Calculated properties

At the DFT (LDA) level, a (10-10)-oriented Cd3SSe2 surface (P6_3mc, no. 186) (3.7 Å thick layer) (remark: doubtful: it includes the strain energy of another functional's geometry) shows a γ_surf of 0.36 J/m2.
At the SevenNet-l3i5 (machine-learned potential) level, IrSi (P2_1/c, no. 14) shows a heat of formation of -0.63 eV/atom. Experiment gives IrSi (Pnma) a formation enthalpy of -133.89 kJ/mol, or -0.69383 eV/atom.
At the r2SCAN+rVV10 level, Pd2NiTe6 (P-31m, no. 162) shows a cell volume per atom of 24.0 A^3/atom.
According to PET-OMat-S (machine-learned potential), the (100) surface of ZrPd7As2 (I4/mmm) (6.1 Å film) has a γ_surf of 1.21 J/m2.
At the DFT-PBEsol level, Zn-site Li (Li_Zn) (next to 5 Pd, 1 Ti and 8 Zn) in TiPd2Zn3 (P4mm, no. 99) (1 in every 12 substituted) shows a density of states N(E) averaged over approximately EF ± 0.4 eV of 0.561 states/eV per atom, a spin polarization around the Fermi energy of 2.88 % and a highest spin moment of any atom of 0.477 Bohr magnetons.
At the HISS level, the (100) surface of SrAg2Al2 (I4/mmm) (4.3 Å film) shows a WF of 3.30 eV.
At the DFT-PBEsol level, Sc-site Ti (Ti_Sc) (site 2 of 2) in Sc4In2AlN7 (C2/m, no. 12) (1 in every 8 substituted) shows a substitutional energy of 0.81 eV.
According to DFT-r2SCAN, Nb-site W (W_Nb) (15-fold site) in Nb6Zn7 (R-3m, no. 166) (1 in every 24 substituted) has a density of states N(E) averaged over approximately EF ± 0.4 eV of 0.583 states/eV per atom.
At the r2SCAN+D3(BJ) level, a free-standing 2D crystal of beta-TeI (layer number N = 1) shows an electron effective mass m* of 0.37 m₀.
At the vdW-DF-cx level, Li3ClI2 (Imm2, no. 44) shows a directionally averaged hole effective mass (harmonic mean) of 1.095 m₀.
At the SevenNet-l3i5 (machine-learned potential) level, a (1 1 0)-oriented Heusler TiNi2Al surface (8.2 Å thick layer) shows a γ_surf of 1.57 J/m2.
According to DFT-r2SCAN, Ti-site Ru (Ru_Ti) in Pb2TiNbO6 (P4/mmm, no. 123) (1 in every 4 substituted) has a density of states N(E) averaged over approximately EF ± 0.4 eV of 0.161 states/eV per atom.
According to DFT-PBEsol, Ag-site Li (Li_Ag) in Pt6AgSn (P4/mmm, no. 123) (1 in every 4 substituted) has a substitutional energy of -1.61 eV.
At the r2SCAN+D3(BJ)-ATM level, the neutral Ba self-interstitial (Ba_i) in Ba2PdAu6Si (R-3m, no. 166) (30-atom cell, chemical potentials of the pure elements) shows a ΔEf of 0.16 eV.
At the DFT-r2SCAN level, In-site Pb (Pb_In) in InSnSb (P3m1, no. 156) (1 in every 9 substituted) (remark: doubtful) shows a substitutional energy of 0.28 eV.
According to DFT-HSE06, D1a WNi4 has a density of states N(E) averaged over approximately EF ± 0.2 eV of 0.521 states/eV per atom.